Simulation summary

We ran r2SCAN+rVV10//rev-vdW-DF2 on conversion of surface-bound cyclo[CH(O)CHCHCH₂CHCH] to cyclo[CH(O)CHCHCHCHCH] by O adatoms, with OH* as co-product, on Ir(100) (remark: not checked against measurements) and found that its energy of reaction with all species adsorbed separately is -0.44 eV.

When one NH3 molecule in amorphous As2Se3 (at one cell's bottleneck, centred 2.09 Å from the nearest atom of the undisturbed glass, closest contact N to As 2.48 Å, at the transition state) is calculated with r2SCAN+rVV10 (remark: a learned potential made the glass; a lower path may be missing), the highest harmonic frequency of the guest (host atoms fixed) is 3550 cm⁻¹, the 2nd highest harmonic eigenfrequency of the guest with the glass immobilised is 3530 cm⁻¹, the 3rd highest guest harmonic frequency in the frozen-host approximation is 3400 cm⁻¹, the 4th highest harmonic frequency of the guest (host atoms fixed) is 1600 cm⁻¹, the 5th highest harmonic frequency of the guest (host atoms fixed) is 1580 cm⁻¹ and the 6th highest harmonic frequency of the guest (host atoms fixed) is 1090 cm⁻¹.

We ran r2SCAN molecular dynamics on one impact of a neutral 8 eV He atom on bare W(100) slab (incident along the normal, on a line that passes 1.29 Å from W at the top and 1.64 Å from W at the top, slab at 0 K, depths below the host's highest atom, negative above it) (remark: one trajectory, not a mean) and found that its kinetic energy carried by the projectile 0.7 fs into the trajectory is 7.95 eV, its kinetic energy carried by the projectile 4 fs into the trajectory is 7.81 eV, its kinetic energy carried by the projectile 7.4 fs into the trajectory is 7.45 eV, its kinetic energy carried by the projectile 10.9 fs into the trajectory is 6.51 eV, its kinetic energy carried by the projectile 14.9 fs into the trajectory is 3.46 eV and its kinetic energy carried by the projectile 20.6 fs into the trajectory is 2.19 eV.

When a silver dopant on a silicon site (AgSi) in 4H-SiC in P6₃mc, #186 (4H polytype, charge -1, spin 1, on the hexagonal site of Si, about C3v symmetry, nucleus: C with 4 Si at 1.88 to 1.89 Å, 2.91 Å from the atom with the most spin, mean of 3 alike) is calculated with PBEsol on HSE06 geometries, the carbon-13 contact hyperfine coupling is 3.19 MHz, the dipolar part of the ¹³C hyperfine interaction, (A∥ − A_iso)/2 is 1.19 MHz and the N↑ − N↓ in the atom's Voronoi cell is 0.021 electrons.

When adsorbed HI on Rh(111) (cyclopentadienyl precoverage 1.9 nm⁻²) (1.57 nm² cell) is calculated with optB88-vdW//rev-vdW-DF2 (remark: the same calculation in rev-vdW-DF2 missed its lab check on clean surfaces), the adsorption energy, with more negative values meaning stronger binding is -0.64 eV.

When the reaction of [Mn(C₂H₈N₂)(H₂O)₄]²⁺ with C₂H₈N₂ in water to give [Mn(C₂H₈N₂)₂(H₂O)₂]²⁺ and 2 H₂O (ligand, in any protonation state: ethylenediamine) is calculated with LC-ωPBE-D3(BJ)/SMD//B3LYP-D4 with no outer waters (remark: the same calculation in ωB97M-V/SMD missed its lab check; the method's mean absolute error on like measurements is 10.4 log units), the log10 of the complex formation constant at 25 °C is 9.3.

We ran LAK on r2SCAN geometries on GaP (F-43m) with Mg replacing 3.12% of the Ga atoms (7.7×10²⁰ cm⁻³) (periodic array of neutral dopants, at the undoped r2SCAN lattice, no spin-orbit coupling) (remark: not checked against measurements) and found that its Fermi level position below the valence band maximum of the undoped host at the same hole concentration with a jellium background is 0.207 eV.

We ran B3LYP-D4/C-PCM on the initial TS of acidic hydrolytic cleavage of the Si–N bond in SiF₃–NHSiH₃ (silicon nitride cluster model) by H₃O⁺ in aqueous solution (2 further explicit waters, etchant at 1 mol/L, associative path; at this point: Si-O forms) and found that its Si-N bond distance (bond to the leaving group) is 1.690 angstrom, its modulus of the imaginary frequency ω_i is 32 cm⁻¹, its length of the forming Si–O bond is 2.987 angstrom and its angle between the forming bond and the leaving-group bond is 70 deg.

We ran RPBE//r2SCAN+rVV10 on the reaction 1/2 N2(g) → N(surface) on restructured C54 TiSi₂(001) with 5.1 N nm⁻² adsorbed on the initially bare surface (1.57 nm² cell) (remark: not checked against measurements; a rebuilt layer, which a real surface needn't reach) and found that its ΔE_r averaged over coverage from 0 to this value is -1.00 eV and its mean reaction energy between 3.8 nm⁻² and this coverage is -0.82 eV.

When the ligand transfer Cl* + SiI(CH3)3 → I* + SiCl(CH3)3, which hands I to a top Ni atom (originally bonded to 5 Cl) on NiCl₂ (10-14) surface (1.44 nm² cell) is calculated with RPBE//r2SCAN+rVV10 (remark: r2SCAN+rVV10 missed its lab check on barriers; includes a rearrangement after desorption), the maximum energy climb along the path through desorption, from any state to a later one is 1.33 eV.

When a near-interface hydrogen interstitial in a-Al₂O₃/ML-MoS₂ (5.7 Å into the amorphous Al2O3 from interface 2, bonded to 1 O at charge +1, bonded to 2 Al at charge -1) is calculated with HSE06+D3(BJ) (remark: one site in one model; one charge is only metastable; its depth differs with its charge; this method missed its lab check), the E(+1/0) − E_v, 1L-MoS₂ is 4.54 eV, the E_C − ε(+1/0) for monolayer MoS₂ is -2.42 eV, the (+1/0) charge transition level above the a-Al₂O₃ VBM is 5.41 eV, the E_CBM(a-Al₂O₃) − ε(+1/0) is 0.03 eV, the E(+1/-1) − E_v, 1L-MoS₂ is 2.44 eV and the E_C − ε(+1/-1) for monolayer MoS₂ is -0.32 eV.

We ran TASK on a V_O–2F complex near the HfO₂/Ge(001) interface (0.4 Å into the amorphous HfO2 from interface 1, the upper (001) face of Ge against HfO2) (remark: one site in one model; a metastable level in HSE06; includes a wider rearrangement of the stack; the same calculation in HSE06 missed its lab check) and found that its Fermi energy relative to the Ge VBM at which charge states -1 and -2 are equally stable is 0.63 eV.

We ran rev-vdW-DF2 on Al(CH₃)₂Cl adsorbate on Al/Ni-terminated NiAl(110) with a preadsorbed Me-amd density of 3.0 nm⁻² (1.64 nm² cell, Me-amd: N,N'-dimethylacetamidinate) and found that its adsorbate Al–C bond length is 1.95 angstrom and its adsorbate Al–Cl bond length is 2.14 angstrom.

When the etch step CH2F2(g) → CH2F (on 1 O and 1 Zr) + F (on 2 Zr), with the surface's Zr-O parted (CH2F2 breaking its C-F bond) on bare monoclinic ZrO2(001) (1.07 nm² cell) is calculated with HSE06-D3(BJ)//r2SCAN+rVV10 (remark: not checked against measurements; the surface is metastable, as it has a lower form), the activation energy E_a, referenced to the adsorbed state is 1.32 eV, the E_TS relative to the separated reactants is 0.69 eV and the reverse barrier is 3.99 eV.

We ran DFT-r2SCAN on Ru on Pt's site at the top of the slip by 1/6[11-2] on (111) in Pt in Fm-3m, #225 (remark: this method probably overstates the magnetism) and found that its Bader charge of Ru at the site nearest the fault plane is 0.60 e, its distance between ruthenium and its closest atom, for Ru on the site nearest the fault plane is 2.752 angstrom, its Bader charge on Ru in the bulk-like region far from the fault is 0.60 e, its nearest-neighbor distance of Ru far from the fault is 2.754 angstrom and its relaxation volume at a bulk-like site far from the fault plane is -1.0 Å3.

When an indium dopant on an aluminum site (InAl) in ordered Ga₀.₈₇₅Al₀.₁₂₅As in F-43m, #216 (an ordered alloy, with the pure elements as reservoirs) is calculated with DFT-HSE06 (remark: not checked against measurements), the defect formation energy with E_F halfway between the VBM and CBM is 0.73 eV, the stable charge state q at midgap E_F is 0.00 e and the charge-state 0 formation energy (E_F at the VB maximum) is 0.73 eV.